Formula & Space group & Theory & Remark & Transverse elastic wave velocity in the polycrystal [km/s] & Debye temperature (elastic) [K] \\
\hline
HfZrIr2Co2Pb2 & P-4m2 & DFT (r2SCAN) & doubtful: it relaxed to a cell whose proportions differ from the given one's by over 8% & 1.905 & 247.2 \\